optPBE-vdW run on Ta2NbIn2S6 (C2, monoclinic), Te-on-S substitution, substituted fraction x = 1/18 (remark: doubtful: it includes the strain energy of another functional's geometry) finished: substitutional energy = 1.56 eV